Simulation summary

Al3P2As in I-4m2, +3% biaxial strain in the (001) plane, other dimensions held by DFT-r2SCAN → calculated direct band gap 2.238 eV
LaIr2Al2 in #139 by DFT-PBEsol → formation energy per atom -0.77 eV atom⁻¹
AlGaSnI6 in #146, +1% [1-100] uniaxial strain by r2SCAN50 → calculated band gap 4.94 eV
CdHgSSe in R3m by r2SCAN+SOC → formation energy per atom -0.52 eV atom⁻¹
Ge5Si in P21 by DFT-r2SCAN → polycrystalline longitudinal sound velocity 5.203 km/s, transverse elastic wave velocity in the polycrystal 3.294 km/s, Debye temperature from elastic constants 394.8 K
ordered In0.5Ga0.5P0.5As0.5 in #26 by DFT-PBEsol (remark: without LO-TO splitting) → highest-frequency Γ mode without LO–TO splitting 356 1/cm
TiNbCr4 in #216 by MS1 → formation energy per atom 0.08 eV atom⁻¹
Pd2Cd5Ag in #65 by DFT-r2SCAN → density 10.10 g/cm3, nearest-neighbor distance averaged over all atoms 2.905 Å, lattice parameter a 6.051 Å, b-axis length 7.875 Å, unit cell dimension c 6.091 Å, average distance from the Ag site to its 12 nearest neighbors 2.943 Å
Zr3S3Se2Te in #8, (001) biaxial strain, ε = +1.5% by rVV10 (remark: without LO-TO splitting) → highest-frequency Γ mode without LO–TO splitting 294 1/cm
BaSb2Te4 in #166 by optB86b-vdW → volume per atom 35.3 Å3/atom
Mo2RhNi in #47 by DFT-PBEsol → K0 279 GPa
ScIrCu in #63 by DFT-PBEsol → lowest q = 0 optical phonon frequency ν_opt (minus sign if imaginary) 88.52 1/cm